Q: What does DFT-r2SCAN give for La₃Zn₂Ga (Cmmm)?
A: The Fermi-level density of states is 1.14 per eV per atom.

Q: What does DFT-r2SCAN give for Ag3GaAl3 (P63/m)?
A: The Fermi-level density of states is 0.35 per eV per atom.

Task: estimate the DFT-r2SCAN result for Y2Pd2In (C2/c).
Answer: Fermi-level density of states 0.55 per eV per atom

Q: What does DFT-r2SCAN give for Rh₄IrPd (P4/mmm)?
A: The Fermi-level density of states is 1.44 per eV per atom.

Task: estimate the DFT-r2SCAN result for RhHf₃S₆ (R-3).
Answer: Fermi-level density of states 0.32 per eV per atom

Task: estimate the DFT-r2SCAN result for RuIrCu (P4/nmm).
Answer: Fermi-level density of states 0.74 per eV per atom

Task: estimate the DFT-r2SCAN result for MnRuP (P21/c).
Answer: Fermi-level density of states 0.61 per eV per atom

Task: estimate the DFT-r2SCAN result for Y₄Ni₃Al (Pmm2).
Answer: Fermi-level density of states 0.65 per eV per atom

Task: estimate the r2SCAN+rVV10 result for Ca₃Pt (Cmcm).
Answer: Fermi-level density of states 0.45 per eV per atom

Task: estimate the DFT-r2SCAN result for Mg7Ag2In (P3m1).
Answer: Fermi-level density of states 0.35 per eV per atom

Q: What does DFT-r2SCAN give for YNb₂N₄ (Cmcm)?
A: The Fermi-level density of states is 0.18 per eV per atom.

Task: estimate the DFT-r2SCAN result for ordered Hf₀.₅Zr₀.₅ (C2/m).
Answer: Fermi-level density of states 0.70 per eV per atom